Calculated properties

Compound, Symmetry, Theory, Result
HfNi4As2, P42/mnm, DFT-r2SCAN, density 10.26 g/cm³; energy above competing phases 12 meV/atom; cohesive energy 4.89 eV/atom; states at Fermi level 0.84 per eV per atom
hexagonal Zr₃Sc, P6₃/mmc, DFT-r2SCAN, density 5.61 g/cm³; energy above competing phases 7 meV/atom; cohesive energy 5.28 eV/atom; states at Fermi level 0.70 per eV per atom
orthorhombic GaZn₃Ba₄, Pmm2, r2SCAN+rVV10, density 5.02 g/cm³; energy above competing phases 4 meV/atom; cohesive energy 2.38 eV/atom; states at Fermi level 0.66 per eV per atom
SrCaPb, Pnma, DFT-r2SCAN, density 5.20 g/cm³; energy above competing phases -34 meV/atom; cohesive energy 3.00 eV/atom
tetragonal Ga₃Pd₅La₂, P4̄m2, DFT-r2SCAN, density 8.69 g/cm³; energy above competing phases 42 meV/atom; cohesive energy 4.51 eV/atom; states at Fermi level 0.47 per eV per atom
hexagonal InRh₃, P6₃/mmc, DFT-r2SCAN, density 11.64 g/cm³; energy above competing phases 56 meV/atom; cohesive energy 4.88 eV/atom; states at Fermi level 0.62 per eV per atom
orthorhombic CoScGe, Pnma, DFT-r2SCAN, density 6.34 g/cm³; energy above competing phases -50 meV/atom; cohesive energy 4.90 eV/atom; states at Fermi level 0.29 per eV per atom
tetragonal InPa, P4/mmm, DFT (LDA), density 12.63 g/cm³; energy above competing phases 65 meV/atom; states at Fermi level 1.85 per eV per atom
hexagonal CaGa₉ZrO₁₈B, P6₃/m, DFT-r2SCAN, density 5.71 g/cm³; energy above competing phases 7 meV/atom; cohesive energy 5.41 eV/atom
orthorhombic ZnHf₄N₂, Cmcm, r2SCAN+rVV10, density 12.99 g/cm³; energy above competing phases 9 meV/atom; cohesive energy 6.72 eV/atom; states at Fermi level 0.26 per eV per atom
BaTm2NiO5, Immm, r2SCAN+U, density 8.58 g/cm³; energy above competing phases 17 meV/atom
tetragonal SnIn₂Se, I4̄2d, r2SCAN+rVV10, density 5.45 g/cm³; energy above competing phases 54 meV/atom; cohesive energy 3.15 eV/atom